Computed values

compound	space group	theory	result
NbTaS	P4/nmm, No. 129	r2SCAN	phonon contribution to the resistivity at T = 300 K along the best-conducting axis 61.03 micro-ohm cm; ratio of the largest to the smallest principal resistivity 2.66; ρ_ph(77 K) from Ziman's formula with r2SCAN 11.36 micro-ohm cm; temperature coefficient of the phonon-limited resistivity at 300 K in r2SCAN 0.37 % per K; Drude momentum relaxation time at T = 300 K calculated with r²SCAN 5.7 fs; r2SCAN plasma frequency 3.33 eV
Sc2H2O	P-3m1, No. 164	r2SCAN	phonon contribution to the resistivity at T = 300 K along the best-conducting axis 9.80 micro-ohm cm; ratio of the largest to the smallest principal resistivity 1.55; ρ_ph(77 K) from Ziman's formula with r2SCAN 0.61 micro-ohm cm; temperature coefficient of the phonon-limited resistivity at 300 K in r2SCAN 0.461 % per K; Drude momentum relaxation time at T = 300 K calculated with r²SCAN 20.5 fs; r2SCAN plasma frequency 4.31 eV
TlPd	P6/mmm, No. 191	PBEsol	phonon contribution to the resistivity at T = 300 K along the best-conducting axis 6.09 micro-ohm cm; ratio of the largest to the smallest principal resistivity 6.06; phonon-limited electrical resistivity at 77 K from the Ziman formula 2.94 micro-ohm cm; temperature coefficient of resistivity (TCR) due to electron-phonon scattering at 300 K 0.34 % per K; τ_Drude(300 K) 12.8 fs; plasma frequency (PBEsol) 5.28 eV
HgPd5P	P4/mmm, No. 123	PBEsol	phonon contribution to the resistivity at T = 300 K along the best-conducting axis 10.37 micro-ohm cm; ratio of the largest to the smallest principal resistivity 1.03; phonon-limited electrical resistivity at 77 K from the Ziman formula 1.82 micro-ohm cm; temperature coefficient of resistivity (TCR) due to electron-phonon scattering at 300 K 0.36 % per K; τ_Drude(300 K) 20.3 fs; plasma frequency (PBEsol) 4.80 eV
Co2RbP2	I4/mmm, No. 139	PBEsol	phonon contribution to the resistivity at T = 300 K along the best-conducting axis 12.90 micro-ohm cm; ratio of the largest to the smallest principal resistivity 9.72; phonon-limited electrical resistivity at 77 K from the Ziman formula 1.99 micro-ohm cm; temperature coefficient of resistivity (TCR) due to electron-phonon scattering at 300 K 0.398 % per K; τ_Drude(300 K) 24.9 fs; plasma frequency (PBEsol) 3.27 eV
YLaBr2	P-3m1, No. 164	PBEsol	phonon contribution to the resistivity at T = 300 K along the best-conducting axis 18.19 micro-ohm cm; ratio of the largest to the smallest principal resistivity 7.68; phonon-limited electrical resistivity at 77 K from the Ziman formula 4.69 micro-ohm cm; temperature coefficient of resistivity (TCR) due to electron-phonon scattering at 300 K 0.35 % per K; τ_Drude(300 K) 24.3 fs; plasma frequency (PBEsol) 2.81 eV
Al3ZnLa	I4mm, No. 107	PBEsol	phonon contribution to the resistivity at T = 300 K along the best-conducting axis 23.73 micro-ohm cm; ratio of the largest to the smallest principal resistivity 1.18; phonon-limited electrical resistivity at 77 K from the Ziman formula 3.74 micro-ohm cm; temperature coefficient of resistivity (TCR) due to electron-phonon scattering at 300 K 0.37 % per K; τ_Drude(300 K) 17.2 fs; plasma frequency (PBEsol) 3.37 eV
rock-salt YSe	Fm-3m	PBEsol	phonon contribution to the resistivity at T = 300 K along the best-conducting axis 28.33 micro-ohm cm; ratio of the largest to the smallest principal resistivity 1.00; phonon-limited electrical resistivity at 77 K from the Ziman formula 5.75 micro-ohm cm; temperature coefficient of resistivity (TCR) due to electron-phonon scattering at 300 K 0.35 % per K; τ_Drude(300 K) 4.1 fs; plasma frequency (PBEsol) 6.53 eV